Simulation summary

1. monoclinic IrSbP (space group P2_1/c, #14), ε_biax = +3% in the (001) plane, all other strains zero: DFT (r2SCAN) (remark: doubtful) εs 27.2
2. Zn5S4Te (space group Imm2): DFT (r2SCAN) theoretical VBM–CBM gap 1.53 eV